DFT results

* V2Ta Laves phase in Fd-3m, #227, vanadium-site cobalt, substitution level 1/16: vdW-DF3-opt1 DOS within ~0.4 eV of EF 0.991 states/eV per atom
* WC-type molybdenum monocarbide, molybdenum-site platinum, substitution level 1/18: r2SCAN+rVV10 energy of substitution 3.07 eV
* Sr3BSbO3 in P63/mmc, Bi substituting for Sb, 1 in 6: SevenNet-0+D3(BJ) (machine-learned potential) energy of substitution 0.40 eV
* monoclinic ZrIn2Cl6 in C2/m, #12: HSE06 (remark: doubtful) harmonic average of the effective mass of holes over crystal directions 0.932 m0
* tetragonal Ni2Zr2Sc in P4/mbm, #127: MS0 DOS within ~0.2 eV of EF 0.955 states/eV per atom
* tetragonal InZnBa2 in I4/mmm, #139: r2SCAN calculated bandgap 0.00 eV
* tetragonal BiSc4TeSe2 in I-4m2, #119: PBEsol mean atomic volume 22.6 Å3/atom
* GaVO4 in Cmcm, (110) surface, 9.2 Å film: SOGGA E_vac − E_CBM 3.63 eV